Simulation summary

With r²SCAN ΔSCF on r²SCAN+rVV10 geometries, we obtain for a Hf atom (in C6H20HfLaN3O2; bonded to O and 3 N) of the adsorbed product of the step La-O-H* + Hf(NMe2)4 → La-O-Hf(NMe2)3* + HNMe2 (earlier: LaCp3 binds at O-H and loses Cp as CpH, then H2O replaces the grafted group's Cp with OH, releasing CpH (twice)) on hydroxylated α-cristobalite SiO2(101) (single silanols, 4.9 OH/nm²) (coverage 0.61 per nm²) (remark: not checked against measurements; the product may have lower forms; less sure, as electrons probably drifted into a level that the hole pulls down; less sure for a transition metal in a compound) a core-level Hf 4f7/2 binding-energy shift (relative to Hf bonded to 4 N in gaseous Hf(NMe2)4) of 0.41 eV and a final-state (screening) part of the Hf 4f7/2 shift (relative to Hf bonded to 4 N in gaseous Hf(NMe2)4) of -0.40 eV. Calculations on gaseous GaMe2(nBu) (name: butyldimethylgallium) with ωB97M-V//ωB97X-D3(BJ) (remark: not checked against measurements) yield an adiabatic ionization energy of 7.96 eV. Calculations on aluminum- and titanium-doped Pca2_1 HfO2 with the two dopants on 12.5% and 6.25% of the cation sites respectively and 3.12% of the O sites vacant for charge compensation (stress-free, one quasi-random Hf26Al4Ti2O62 cell, uniform polarization reversal through the tetragonal structure) with DFT-LDA (remark: not checked against measurements; the polar phase is strongly distorted; includes an atom's hop to another site; the tetragonal structure is distorted) yield a switching barrier of 13.3 meV per formula unit, an energy of the reversed state relative to the start, with the dopants left in place of -0.9 meV per formula unit and a spontaneous polarization (half the charge switched along c) of 36.4 μC/cm². With HSE06 hybrid DFT, we obtain for tetragonal (P42/nmc) Hf0.5Zr0.5O2 doped with 3.12 at.% Ce (cation basis) (stress-free, one quasi-random Zr16Hf15CeO64 cell) (remark: the same calculation in r2SCAN+rVV10 missed its lab check; functionals disagree widely) a mean static permittivity (at fixed strain) of 62.8, a lowest principal static permittivity (at fixed strain) of 18.4, a middle principal static permittivity (at fixed strain) of 83.6 and a highest principal static permittivity (at fixed strain) of 86.5. With r²SCAN+rVV10, we obtain for the reaction O-H* + Ru(cymene)(chd) → O-Ru(cymene)(chd·H)* (Ru(cymene)(chd) = (1,3-cyclohexadiene)(p-cymene)ruthenium) on amorphous TiO2 with 4.1 OH per nm² (1.46 nm² cell) (remark: this method missed its lab check on barriers; a lower path may exist; one patch of a glass that a learned potential made) an activation barrier (from the adsorbed state) of 0.43 eV and a transition-state energy (relative to the separated reactants) of -0.86 eV. Calculations on the dication [In(C5H7O2)(H2O)4]²⁺ in water (octahedral, singlet, ligand bound by 2 carbonyl O; ligand, in any protonation state: acetylacetonate) with ωB97M-V/SMD//B3LYP-D4 with no outer waters (remark: a structure keeps a stray imaginary mode) yield a Wiberg bond order from In to the ligand's carbonyl O of 0.41, a lowest Wiberg bond order from In to water of 0.30 and a highest Wiberg bond order from In to water of 0.31. Calculations on the gas-phase ion-pair formation e⁻ + Rh(MeCp)(C2H4)2 → Rh(C2H4)2⁺ + MeCp⁻ + e⁻ with PBE0-D3(BJ)//ωB97X-D3(BJ) (remark: not checked against measurements; a ground state's spin is unsure) yield a thermochemical threshold energy at 0 K of 8.65 eV. With r2SCAN meta-GGA, we obtain for the Ga vacancy at the Ga core of the 30° Shockley partial in GaAs in F-43m (Burgers vector 1/6⟨112⟩, line along ⟨110⟩, glide plane (111), core structure: glide set, with its core atoms paired along the line, one defect per 16.0 Å of line) (remark: not checked against measurements; includes the potential of a charged line, which depends on the cell) a transition level above the bulk valence band (+1/-1, at the core) of 0.40 eV. Calculations on a Cl atom (bonded to Ti of the surface) of the adsorbed product of the step HfCl4 → HfCl3* + Cl* on bare TiN(100) (coverage 0.86 per nm²) with PBEsol ΔSCF on r²SCAN+rVV10 geometries (remark: its lab check passed, but had no case like this; the program warned about the relaxation's electronic state; the product may have lower forms) yield a core-level Cl 2p3/2 binding energy (from the Fermi level, calibrated to one measured line) of 198.03 eV. Calculations on a shorted thin-film capacitor of wurtzite-structured Zn0.67Mg0.33O(0001) with Ta-terminated TaN(111) as top and bottom electrodes (8 cation planes thick, ordered alloy with zigzag chains of the rarer cation, rock-salt TaN strained to fit the film, single domain) with r²SCAN+rVV10 (remark: not checked against measurements) yield a mean out-of-plane polar cation-anion offset in the bulk of 0.61 Å. With BEEF-vdW on rescaled rev-vdW-DF2 geometries, we obtain for Cu in place of one Co atom 3.0 Å below the Co/Si-terminated CoSi(100) surface (remark: the same calculation in rev-vdW-DF2 missed its lab check on pure metals) a segregation energy (from the like site 4.3 Å deep, negative if this site is favored) of -0.12 eV. Calculations on substitutional N on the As site in zinc blende indium arsenide in F-43m (neutral) with r2SCAN meta-GGA (remark: the host's gap nearly or wholly closes in this functional) yield a stretching force constant between N and In (the 4 nearest In) of 4.5 eV/Å².